Simulation summary

monoclinic SmRb$_{3}$P$_{2}$S$_{8}$ in P2$_{1}$; r2SCAN+rVV10 and r2SCAN (remark: signs depend on the cell's orientation); piezoelectric stress coefficient (e14) 0.00 C/m²; piezoelectric stress coefficient (e16) 0.01 C/m²; piezoelectric stress coefficient (e21) -0.05 C/m²; piezoelectric stress coefficient (e22) -0.17 C/m²; piezoelectric stress coefficient (e23) 0.06 C/m²; piezoelectric stress coefficient (e25) -0.04 C/m²
monoclinic KScF$_{4}$ (potassium tetrafluoroscandate) in C2/m, hole carriers; r2SCAN+SOC (remark: The holes are so heavy that they may hop rather than move in bands, which the calculation assumes); Seebeck coefficient at 900 K (doping 1e+18 per cm³) 894 μV/K; Seebeck coefficient at 900 K (doping 1e+19 per cm³) 696 μV/K; Seebeck coefficient at 900 K (doping 1e+20 per cm³) 497 μV/K; Seebeck coefficient at 900 K (doping 1e+21 per cm³) 298 μV/K
triclinic CrFeF$_{5}$ in P$\bar{1}$; r2SCAN+U (remark: has imaginary modes); most imaginary phonon frequency -26 cm-1; highest phonon frequency 749 cm-1; highest longitudinal phonon frequency at gamma 743 cm-1
BaSrZnP2 in Cmc21; r2SCAN+rVV10; volume 26.5 Å³/atom
cubic Sr$_{2}$P$_{7}$Br in P2$_{1}$3; r2SCAN; highest polar longitudinal frequency 468 cm-1
tetragonal SnMnCu$_{2}$Te$_{4}$ in I$\bar{4}$2m, at 300 K; r2SCAN+rVV10; frequency below which heat is carried (50%) 30 cm-1; frequency below which heat is carried (90%) 68 cm-1
orthorhombic In$_{4}$IrCa in Pmma; HSE06+SOC; undoped conductivity over relaxation time (c, 300 K) 210 ×10¹⁸ per Ω m s; undoped conductivity over relaxation time (c, 600 K) 210 ×10¹⁸ per Ω m s; undoped conductivity over relaxation time (c, 900 K) 200 ×10¹⁸ per Ω m s
tetragonal CoZnGeO$_{4}$ in P4$_{1}$22; HSE06; electronic permittivity 3.82; refractive index 1.95; birefringence 0.002; reflectance below the gap 0.104; electronic polarisability 8.40 Å³ per formula unit
orthorhombic VCaLiO$_{4}$ in Cmcm, at 300 K; r2SCAN; frequency below which heat is carried in 100 nm grains (50%) 89 cm-1; frequency below which heat is carried in 100 nm grains (90%) 218 cm-1
rhombohedral Nb$_{3}$LaSr$_{3}$O$_{12}$ in R3; r2SCAN; highest polar longitudinal frequency 841 cm-1
orthorhombic Zn$_{4}$Pt$_{4}$La$_{3}$ in Immm; r2SCAN; highest mode slope 3.3 cm-1/GPa; highest mode Gruneisen parameter 1.75; least Gruneisen parameter of modes from 50 cm-1 0.7; bulk modulus 101 GPa
tetragonal SnBeSb$_{2}$ in I$\bar{4}$2d; r2SCAN and r2SCAN+rVV10; electronic permittivity 14.0; ionic permittivity 1.00; refractive index 3.74; birefringence 0.151; reflectance below the gap 0.334; electronic polarisability 21.6 Å³ per formula unit
orthorhombic AlRhLu in Pnma; r2SCAN; root mean square Fermi speed 0.45 ×10⁶ m/s; coupling weighted logarithmic mean phonon energy 12 meV; coupling weighted root mean square phonon energy 17 meV; lambda times mean square phonon energy 130 meV²; phonon energy below which half of lambda lies 12 meV; highest phonon energy 38 meV
B4C in Cm; r2SCAN; energy above hull 0.0 meV/atom; cohesive energy 6.60 eV/atom; density 2.54 g/cm³; vs experimental value: B4C (R-3m): cohesive energy 3020 kJ/mol, density 2.52 g/cm³ (rhombohedral)
hexagonal MoS$_{2}$ (molybdenum disulfide) in P6$_{3}$/mmc; r2SCAN and r2SCAN+rVV10 (remark: has imaginary modes); static permittivity 10.4; vs experimental value: static permittivity 15.4 (2H, in the basal plane, infrared reflectivity)
tetragonal ordered BeSe$_{0.5}$S$_{0.5}$ in I$\bar{4}$2d, at 600 K; r2SCAN; frequency below which heat is carried in 100 nm grains (50%) 112 cm-1; frequency below which heat is carried in 100 nm grains (90%) 229 cm-1
elpasolite CrKCs$_{2}$F$_{6}$; r2SCAN+U; highest mode slope 9.9 cm-1/GPa; highest mode Gruneisen parameter 0.77; least Gruneisen parameter of modes from 50 cm-1 0.34; bulk modulus 41 GPa
Sr2Mn(BO3)2 in C2/m, at 300 K; r2SCAN+U; lattice thermal conductivity (a) 3.1 W/(m K); lattice thermal conductivity (b) 3.0 W/(m K); lattice thermal conductivity (c) 2.8 W/(m K)
CsCl-type HgCa; PBEsol+SOC; superconducting gap 0.021 meV; London penetration depth 42 nm; coherence length 5000 nm; Sommerfeld coefficient with phonon enhancement 4.0 mJ/(K² mol of formula units); states of both spins at Fermi level 0.61 per eV per atom; plasma energy 5.6 eV
ScAuGe in P63mc, electrons; r2SCAN+SOC (remark: The undoped crystal's own electrons and holes change the coefficient by 10 μV/K or more up to 10²¹ per cm³ at 300 K, up to 10²¹ at 600 K and up to 10²¹ at 900 K, and the second set's often at heavier doping and lower temperature too. Those values, of which some even have their sign reversed, hang on the overlap, and on giving electrons and holes the same relaxation time. r2SCAN can close a real gap. HSE06 gives these bands no gap); Seebeck coefficient at 300 K (doping 1e+18 per cm³) -6 μV/K; Seebeck coefficient at 300 K (doping 1e+19 per cm³) -7 μV/K; Seebeck coefficient at 300 K (doping 1e+20 per cm³) -14 μV/K; Seebeck coefficient at 300 K (doping 1e+21 per cm³) -48 μV/K
CsYCdSe3 in Cmcm; r2SCAN+rVV10; rms displacement along one axis at 298 K (Cs) 0.155 Å; rms displacement along one axis at 298 K (Y) 0.105 Å; rms displacement along one axis at 298 K (Cd) 0.121 Å; rms displacement along one axis at 298 K (Se) 0.109 Å
tetragonal SnBeAg$_{2}$S$_{4}$ in I$\bar{4}$, mobile electrons; HSE06+SOC; highest power factor over relaxation time (with a coefficient of at least 100 microvolt per K, 600 K) 5.1 ×10¹⁰ W/(m K² s); highest power factor over relaxation time (with a coefficient of at least 100 microvolt per K, 900 K) 9.4 ×10¹⁰ W/(m K² s)
tetragonal CuMgAs in P4/nmm, hole carriers; r2SCAN+SOC (remark: The undoped crystal's own electrons and holes change the coefficient by 10 μV/K or more up to 10¹⁹ per cm³ at 300 K, up to 10²⁰ at 600 K and up to 10²⁰ at 900 K, and the second set's often at heavier doping and lower temperature too. Those values hang on the gap, and on giving electrons and holes the same relaxation time. r2SCAN usually makes a gap too narrow. HSE06 gives these bands a gap of 0.16 eV); highest power factor over relaxation time (300 K) 12 ×10¹⁰ W/(m K² s); highest power factor over relaxation time (600 K) 30 ×10¹⁰ W/(m K² s); highest power factor over relaxation time (900 K) 46 ×10¹⁰ W/(m K² s)
rhombohedral CsCaN$_{3}$O$_{6}$ in R3, mobile electrons; HSE06+SOC (remark: The electrons are so heavy that they may hop rather than move in bands, which the calculation assumes); Seebeck coefficient at 900 K (doping 1e+18 per cm³) -849 μV/K; Seebeck coefficient at 900 K (doping 1e+19 per cm³) -651 μV/K; Seebeck coefficient at 900 K (doping 1e+20 per cm³) -452 μV/K; Seebeck coefficient at 900 K (doping 1e+21 per cm³) -254 μV/K
defect chalcopyrite cadmium aluminum selenide; r2SCAN+rVV10 and r2SCAN; elastic constant (C11) 59.2 GPa; elastic constant (C12) 26.8 GPa; elastic constant (C13) 35.2 GPa; elastic constant (C33) 56.9 GPa; elastic constant (C44) 32.3 GPa; elastic constant (C66) 27.1 GPa
monoclinic InAgSeS in Cc; r2SCAN+rVV10 and r2SCAN; largest longitudinal e 0.42 C/m²; largest longitudinal d 10.9 pC/N; largest shear d 24.0 pC/N; largest longitudinal g 110 mV m/N; largest thickness coupling k2 2.4 %; largest shear thickness coupling k2 6.3 %
perovskite barium stannate; r2SCAN; energy of formation -2.46 eV/atom
tetragonal MnCsP in P4/nmm, at 600 K; r2SCAN+rVV10; cubic forces at classical thermal displacements percent of harmonic 29; four phonon percent of heat carrying phonons scattering 18; tunnelling percent of conductivity 4
orthorhombic TiAg$_{3}$F$_{8}$ in C222; r2SCAN (remark: has imaginary modes); most imaginary phonon frequency -17 cm-1
BiCuPtS3 in P212121; r2SCAN+SOC (remark: The undoped crystal's own electrons and holes change the coefficient by 10 μV/K or more up to 10¹⁹ per cm³ at 600 K and up to 10²⁰ at 900 K, and the second set's often at heavier doping and lower temperature too. Those values, of which some even have their sign reversed, hang on the gap, and on giving electrons and holes the same relaxation time. r2SCAN usually makes a gap too narrow. HSE06 gives these bands a gap of 0.96 eV); undoped conductivity over relaxation time (a, 300 K) 0.00011 ×10¹⁸ per Ω m s; undoped conductivity over relaxation time (a, 600 K) 0.041 ×10¹⁸ per Ω m s; undoped conductivity over relaxation time (a, 900 K) 0.38 ×10¹⁸ per Ω m s; undoped conductivity over relaxation time (b, 300 K) 0.00042 ×10¹⁸ per Ω m s; undoped conductivity over relaxation time (b, 600 K) 0.093 ×10¹⁸ per Ω m s; undoped conductivity over relaxation time (b, 900 K) 0.64 ×10¹⁸ per Ω m s
hexagonal CuLa$_{3}$SiS$_{7}$ in P6$_{3}$, at 300 K; r2SCAN; lattice thermal conductivity 2.6 W/(m K); isotopically pure lattice thermal conductivity 2.7 W/(m K); lattice thermal conductivity in 100 nm grains 1.7 W/(m K); lattice thermal diffusivity 1.6 mm²/s; isochoric heat capacity 1.65 MJ/(m³ K); heat capacity weighted anharmonic linewidth percent of frequency 1.5
monoclinic NbSr$_{2}$N$_{3}$ in C2/c, at 600 K; r2SCAN; cubic forces at classical thermal displacements percent of harmonic 20; four phonon percent of heat carrying phonons scattering 14; tunnelling percent of conductivity 38